First-principles data

Task: estimate the PBE result for ordered Hg₀.₅Zn₀.₅Se₀.₅Te₀.₅ [R3m] (remark: without LO-TO splitting).
Answer: highest-frequency Γ mode without LO–TO splitting 193 1/cm

Q: What does PBEsol give for Cs2Sn2Cl3Br3 [P4mm] (+1.6% biaxial strain in the (110) plane, other dimensions held)?
A: The direction-averaged hole mass mh (harmonic mean) is 0.191 m_0 and the average of the two in-plane principal stresses (tension taken as positive) is 0.546 GPa.